| crystal | symmetry | system | theory | resistivity from phonons at 300 K (in the basal plane) [μΩ cm] | resistivity from phonons at 300 K (along c) [μΩ cm] | electron-phonon coupling constant λ | electrons' mean free path at 300 K [nm] | experiment |
|---|---|---|---|---|---|---|---|---|
| purple plague (gold dialuminide) | - | -1% (001) biaxial strain | PBEsol | 5.853 | 5.656 | 0.327 | 18.73 | unstrained AuAl2 (Fm-3m): resistivity = 8 μΩ cm; unstrained AuAl2 (face-centred cubic, Fm-3m): resistivity = 7.9 μΩ cm |
| TaHfC2 | #123 | in the unit cell of TaNbC2 | r2SCAN | 14.81 | 11.61 | 0.561 | 7.609 | - |